Calculated properties

HSE06 ΔSCF on r2SCAN+rVV10 geometries gives a surface Ti atom (bonded to 5 O, and to N of the adsorbate; 1.4 Å below the adsorbate-free surface's top heavy atom) beside intact adsorbed HfCp(NMe2)3 on hydroxylated anatase TiO2(001) slab with 4.7 terminally bound OH per nm² of surface (areal coverage of 0.78 per square nanometer) (remark: its lab check passed, but had no case like this; the real surface's full reconstruction is left out; its calibration, in a metal, may not carry over; at best metastable, as a reacted form is lower; less sure, as electrons probably drifted into a level that the hole pulls down; less sure for a transition metal in a compound) a Ti 2p3/2 binding energy (referenced to the vacuum level of the adsorbate-free surface, calibrated to one measured line) of 463.55 eV.